DFT results

HSE06//r2SCAN+rVV10 gives the reaction Cl(g) → Cl(surface) on Si(100) slab with Cl surface coverage of 10.2 atoms per square nanometre, built from the bare p(2×2) surface with buckled dimers (1.18 nm² cell) (remark: r2SCAN+rVV10 missed its lab check on metals; a rebuilt layer, which a real surface needn't reach) a mean reaction energy (from zero up to this coverage) of -3.47 eV. HSE06//r2SCAN+rVV10 gives the reaction O(surface) + 2 HF(g) → 2 F(surface) + H2O(g) on rearranged form of fluorinated rutile TiO2(110), with terminal F and bridging F, after replacing 5.2 O per nm² by 2 F each (1.15 nm² cell) (remark: not checked against measurements; a rebuilt layer, which a real surface needn't reach; sensitive to the slab's thickness) a mean reaction energy (from zero up to this coverage) of -0.86 eV and a mean reaction energy (from 3.5 per nm² up to this coverage) of -0.96 eV. RPBE//r2SCAN+rVV10 predicts that the reaction H(g) → H(surface) on clean Mo(110) surface after uptake of 3.6 H atoms/nm² (0.84 nm² cell) (remark: r2SCAN+rVV10 missed its lab check) has a mean reaction energy (from zero up to this coverage) of -2.88 eV. rev-vdW-DF2//r2SCAN+rVV10 predicts that the reaction I(g) → I(surface) on clean Pt(111) surface after uptake of 1.2 I atoms/nm² (0.80 nm² cell) (remark: r2SCAN+rVV10 missed its lab check; r2SCAN+rVV10's magnetism here may be an artefact) has a mean reaction energy (from zero up to this coverage) of -2.95 eV.